Calculations on Ni₂Co₂O₅ [C2/m] with r2SCAN+U yield a formation energy from the elements of -1.12 eV/atom.

With PBE, we obtain for GdZn3 [Pnma] a largest atom-resolved magnetic moment of 7.02 μ_B, a saturation magnetisation μ_0M_s of 1.12 T, a Fermi-level spin polarization magnitude of 33 % and an energy of the lowest non-ferromagnetic order relative to the ferromagnetic state of 5 meV per magnetic atom.